First-principles data

Calculations on LaOs4B4 [P42/n] with r²SCAN yield a n(La 5d) per atom summed over filled states of 2.1, a mean energy of the filled lanthanum 5d states measured from the Fermi level of -3.05 eV, a n(La 4f) per atom summed over filled states of 0.2, a mean energy of the filled lanthanum 4f states measured from the Fermi level of -1.85 eV, a n(Os 5d) per atom summed over filled states of 6.8 and a mean energy of the filled osmium 5d states measured from the Fermi level of -3.42 eV.